{"formula": "GeK2Mg3P4", "sg": "C222", "xc": "r2SCAN", "remark": "doubtful", "orientationally averaged effective hole mass (harmonic average) [m_0]": 0.788}
{"formula": "ClI5In2KY", "sg": "P1", "xc": "LDA", "volume [Å³ per atom]": 39.3}